Simulation summary

According to DFT-LDA, Ga1 O7 P1 Sc2 (Cm) has an electron effective mass of 2.46 electron masses.

At the GGA-PBEsol level, InGaSc2O6 (R3) shows an electron effective mass of 0.38 electron masses.

According to r²SCAN, Na2 S1 Se2 (Cmc2$_1$) has an electron effective mass of 0.40 electron masses.

At the GGA-PBEsol level, Cd1 Hg1 Mg1 Te3 (Imm2) shows an electron effective mass of 0.06 electron masses.

At the vdW-DF-cx level, a freestanding sheet of Hf2 S10 Zr3 (C2/m) (thickness 1 layer) (remark: doubtful: differences from other cells or methods may come from unequal k-meshes, smearings or other settings) shows an electron effective mass of 0.51 electron masses.

According to GGA-PBEsol, Cr2 Li1 Na3 O8 (Amm2) (remark: doubtful) has an electron effective mass of 4.41 electron masses.

According to PBE+D3, a freestanding sheet of Ga1 Se1 (P-6m2) (thickness 1 layer) has an electron effective mass of 0.16 electron masses.

According to PW91, Cs2Se3 (Cmc21) has an electron effective mass of 0.54 electron masses.